Computed values

compound, space group, method, remark, result
Fe2AgGa3, "P4/mmm, No. 123", MACE-MPA-0 (machine-learned potential), doubtful: it relaxed to a cell whose proportions differ from the given one's by over 8%, c44 30.47 GPa; ν_H 0.393; polycrystalline longitudinal sound velocity 3.989 km s⁻¹; v_t (polycrystal) 1.673 km s⁻¹; elastic Debye temperature θ_D 234.1 K
BaMgPH, P4/nmm, PBEsol, -, hole effective mass (harmonic mean over directions) 0.534 m_0; shear modulus (VRH average) 28.14 GPa; polycrystalline Young's modulus (Hill) 69.09 GPa; c11 101.4 GPa; c12 14.68 GPa